First-principles data

formula; space group; system; theory; remark; result; lab value
3C-AlN; -; -1.6% biaxial strain in the (001) plane; GGA-PBE; -; "softest optical mode frequency at q = 0 (negative if unstable) 644.5 cm⁻¹; mean clamped-ion dielectric constant 4.634"; unstrained AlN (zinc blende, F-43m): electronic permittivity = 4.2
HfSiO4; Cmmm; -; CHGNet 0.3.0 (machine-learned potential); -; softest optical mode frequency at q = 0 (negative if unstable) 157.9 cm⁻¹; -
Mg2ZnO3; P-3m1; +1% biaxial strain in the (0001) plane; PET-OMat-S (machine-learned potential); -; softest optical mode frequency at q = 0 (negative if unstable) 127.3 cm⁻¹; -
MgSiO3; R32; -; r²SCAN; -; softest optical mode frequency at q = 0 (negative if unstable) 235.8 cm⁻¹; -
wurtzite InN; P63mc; -2.25% biaxial strain in the (11-20) plane; GGA-PBEsol; -; softest optical mode frequency at q = 0 (negative if unstable) 80.89 cm⁻¹; -
SnSi3; R3m; +1.5% uniaxial strain along [11-20]; GFN1-xTB (tight binding); -; softest optical mode frequency at q = 0 (negative if unstable) 56.70 cm⁻¹; -
beta-cristobalite SiO2; Fd-3m; +1.2% uniaxial strain along [111]; PET-OMAD-S+D3(BJ) (machine-learned potential); -; softest optical mode frequency at q = 0 (negative if unstable) -99.63 cm⁻¹; -
LaLuO3; P3m1; +1.6% biaxial strain in the (0001) plane; MACE-MPA-0 (machine-learned potential); -; softest optical mode frequency at q = 0 (negative if unstable) 79.95 cm⁻¹; -
tausonite (SrTiO3); -; +0.8% biaxial strain in the (001) plane; LDA; doubtful; softest optical mode frequency at q = 0 (negative if unstable) -89.53 cm⁻¹; -
HfPtSi; F-43m; -; GGA-PBE; -; softest optical mode frequency at q = 0 (negative if unstable) 177.7 cm⁻¹; -
LiMg2Pt; Fm-3m; +1% biaxial strain in the (001) plane; PET-OMAD-S (machine-learned potential); -; softest optical mode frequency at q = 0 (negative if unstable) 154.4 cm⁻¹; -
Sn2ZnO3; -; sheet, +4% biaxial strain in its plane; r²SCAN; doubtful: it relaxed to a cell whose proportions differ from the given one's by over 8%; softest optical mode frequency at q = 0 (negative if unstable) 42.15 cm⁻¹; -
InScO3; R-3c; -; GGA-PBE; -; softest optical mode frequency at q = 0 (negative if unstable) -143.5 cm⁻¹; -
L10 CoNi; -; at 5 GPa; r²SCAN; -; softest optical mode frequency at q = 0 (negative if unstable) 200.3 cm⁻¹; -
Ta3Li; Pm-3n; -; PET-OMat-S (machine-learned potential); -; softest optical mode frequency at q = 0 (negative if unstable) 65.46 cm⁻¹; -
NbP; I41md; +2.25% biaxial strain in the (001) plane, other dimensions held; PET-OMat-S (machine-learned potential); -; softest optical mode frequency at q = 0 (negative if unstable) 168.8 cm⁻¹; -